First-principles data

| Crystal | Symmetry | System | Functional | Remark | Result |
|---|---|---|---|---|---|
| Na4Ag2SbAs | Amm2 | - | DFT-PBE | - | volume 25.2 Å³ per atom |
| rock-salt SnSe | Fm-3m, No. 225 | V_Se^0 defect, calculated in a cell of 32 atoms | DFT-HSE06 | doubtful: the step to a band edge, which was taken from another method's bands, may not hold here | computed gap between filled and empty levels 0.000 eV |